Calculated properties

[ωB97X-D3(BJ)] transition state of the gas-phase ligand exchange PtH(MeCp)(CH3)2 + AlH3 → PtH2(MeCp)(CH3) + AlH2(CH3), spin multiplicity 1, reaction step 1/2: Al-C bond distance (bond that forms during the reaction) = 2.38 angstrom, Al-C MBO (bond formed on reaction) = 0.32
[ωB97X-D3(BJ)] reactant complex of the gas-phase ligand exchange AlH(CH3)2 + Si(CH3)3(N(CH3)2) → AlH(N(CH3)2)(CH3) + Si(CH3)4, multiplicity = 1: distance between the Al and C atoms whose bond is broken in the reaction = 1.98 angstrom, Mayer bond index of the Al-C bond that the reaction cleaves = 1.06, distance between the Si and N atoms whose bond is broken in the reaction = 1.82 angstrom, Mayer bond index of the Si-N bond that the reaction cleaves = 0.84, Al-N bond distance (bond that forms during the reaction) = 2.07 angstrom, Al-N MBO (bond formed on reaction) = 0.45
[ωB97X-V] intermediate in the gas-phase formation of CoI(CO)₃ and Al(CH₂CHCH₂)I₂ from Co(CH₂CHCH₂)(CO)₃ and AlI₃ via ligand exchange, S = 0, new bonds formed and old bonds not yet broken: Al-C bond distance (bond that forms during the reaction) = 1.98 angstrom, Al-C MBO (bond formed on reaction) = 1.00
[ωB97X-D3(BJ)] product complex (PC) for the ligand exchange Al(C₂H₅)(CH₃)₂(g) + Zn(C₂H₅)₂(g) → Al(C₂H₅)₂(CH₃)(g) + Zn(C₂H₅)(CH₃)(g), multiplicity = 1: distance between the Al and C atoms whose bond is broken in the reaction = 2.17 angstrom, Mayer bond index of the Al-C bond that the reaction cleaves = 0.51, distance between the Zn and C atoms whose bond is broken in the reaction = 3.71 angstrom, Mayer bond index of the Zn-C bond that the reaction cleaves = 0.00, Al-C bond distance (bond that forms during the reaction) = 1.97 angstrom, Al-C MBO (bond formed on reaction) = 1.06
[ωB97X-D3(BJ)] gas-phase insertion Al(CH3CH(CH3)O)(CH3)2 + SiHCl → Al(CH3CH(CH3)O)(SiHClCH3)(CH3): distance between the Al and C atoms of the reacting bond in the first reactant = 1.95 angstrom, Mayer bond order (MBO) of the reactive Al–C bond in the first reactant = 1.08, Hirshfeld charge of Al in the first reactant = 0.61 e
[ωB97X-D3(BJ)] intermediate of the gas-phase ligand exchange ScCp3 + AlCl3 → ScCp2Cl + AlCpCl2, S = 0, new bonds formed and old bonds not yet broken: Al-C bond distance (bond that forms during the reaction) = 2.04 angstrom, Al-C MBO (bond formed on reaction) = 0.97